Simulation summary

1. BeHgPbSe₄ (I4̄, #82): PET-OMAD-S (machine-learned potential) compression modulus 34 GPa